| crystal | space group | theory | minimum optical phonon frequency ω_min at the Γ point (imaginary modes negative) [cm-1] |
|---|---|---|---|
| tetragonal HfSiC₂ | P4̄m2, No. 115 | GGA-PBE | 213.9 |
| AlMo | Cmmm | MACE-MPA-0 (machine-learned potential) | 93.00 |
| trigonal Cs₂NaPb₃I₉ | P3̄m1, No. 164 | GGA-PBE | -75.70 |
| orthorhombic Cd₇HgSe₆Te₂ | Amm2, No. 38 | Stillinger-Weber (force field) | 53.14 |
| monoclinic SnSi₃O₈ | C2, No. 5 | SevenNet-0 (machine-learned potential) | 67.11 |
| rhombohedral Mg₂PCl | R3m, No. 160 | PBE+D3(BJ) | 70.58 |
| orthorhombic Mg₂SnSe₃ | Immm, No. 71 | GGA-PBEsol | 73.80 |
| hexagonal LiY₆Ag | P6̄m2, No. 187 | SevenNet-l3i5 (machine-learned potential) | -87.45 |